First-principles data

Yb2Ta4C5 in P-3m1, trigonal by DFT (r2SCAN) -> density ρ 12.81 g cm⁻³, E_coh per atom 7.29 eV per atom, Fermi-level density of states 0.597 per eV per atom